First-principles data

When SnSi<sub>3</sub>O<sub>8</sub> [Cmmm] is calculated with revPBE+D3(BJ), the calculated minimum direct band gap is 3.486 eV.